Computed values

formula & symmetry & case & theory & remark & result \\
\hline
tetragonal SnP(100) & - & 5.7 Å film & RPBE & - & density of electronic states g(E) within roughly 0.2 eV on either side of the Fermi level 0.741 states/eV per atom \\
trigonal MgZn2O3 & P3m1 & - & r2SCAN meta-GGA & - & average ε_∞ 3.752; direction-averaged n(0) 1.937 \\
orthorhombic KAuS(100) & Cmcm & 6.3 Å film & HSE06@PBE & - & calculated E_g 3.07 eV \\
trigonal Ba3Zr2HfO9 & P-3m1 & Ba-site In (site 2 of 2), 1 in 6 & MS2 & doubtful: it includes the strain energy of another functional's geometry & energy of substitution 5.52 eV \\
monoclinic Co3NiSi2(010) & P2_1/m & 5.5 Å film & r2SCAN+rVV10 & doubtful: it includes the strain energy of another functional's geometry & surface formation energy 2.79 J m⁻² \\
tetragonal ThGaSi & I-4m2 & neutral Si on the Ga site, 30-atom cell, from the pure elements & DFT (PBEsol) & - & defect formation enthalpy ΔH_f -0.06 eV \\
tetragonal Au2CuIn & P4/mmm & neutral In monovacancy, under +1% of biaxial strain in the (001) plane, 32-atom cell, from the pure elements & MACE-MPA-0 (machine-learned potential) & - & defect formation enthalpy ΔH_f 0.66 eV \\
cubic NaLi3I4 & Pm-3m & - & DFT (PBE) & - & Debye temperature from elastic constants 190.8 K \\
tetragonal CaCuF4 & I4/mcm & - & r2SCAN meta-GGA & - & maximum site-projected spin moment 0.760 μ_B \\
fluorite-type CoSi2 & - & neutral Co on the Si site, 24-atom cell & revPBE & - & density of electronic states g(E) within roughly 0.4 eV on either side of the Fermi level 0.404 states/eV per atom \\
Ta2AsP & P-6m2 & (11-20) surface, 5.0 Å film & r2SCAN meta-GGA & - & E_vac − E_F 4.49 eV \\
MnP-type NiGe(100) & - & 8.0 Å film & DFT (PBEsol) & - & surface formation energy 2.04 J m⁻² \\